Computed values

Q: What does PBEsol on HSE06 geometries give for the complex formed by a vacancy and a fluorine interstitial defect in diamond cubic Si (charge 0, spin 1/2, about Cs symmetry, nucleus: Si with 4 Si at 2.35 to 2.36 Å, 3.72 Å from the atom with the most spin) (remark: the isotropic part lacks core polarization)?
A: The ²⁹Si Fermi contact term is -29.1 MHz and the anisotropic ²⁹Si hyperfine constant b (A∥ = a + 2b) is -3.83 MHz.